Calculations on a sheet of GeSiO3 [R-3] (2 layers) with rev-vdW-DF2 yield a hole effective mass (harmonic mean over directions) of 1.024 m₀. Calculations on β-gallium(II) sulfide with PBE+D3(BJ) yield a hole effective mass (harmonic mean over directions) of 0.389 m₀. With LDA, we obtain for GaAlPSb [No. 160] a hole effective mass (harmonic mean over directions) of 0.123 m₀. Calculations on Mg2CdZn3O6 [No. 8] with PBE (remark: doubtful) yield a hole effective mass (harmonic mean over directions) of 0.687 m₀. With PBE+D3(BJ), we obtain for W3MoSe4Te2S2 [No. 6] a hole effective mass (harmonic mean over directions) of 0.924 m₀ and a mixing enthalpy with respect to Pm W3MoSe4Te4 and Pm W3MoSe4S4 of 11.30 meV/atom. Calculations on ordered Sc0.8In0.2N [No. 139] with r2SCAN yield a hole effective mass (harmonic mean over directions) of 0.389 m₀. With PBE, we obtain for Sc4HfZrO10 [No. 38] a hole effective mass (harmonic mean over directions) of 1.603 m₀. Calculations on SrCa3Zn2N4 [No. 38] with PBEsol (remark: doubtful) yield a hole effective mass (harmonic mean over directions) of 0.762 m₀.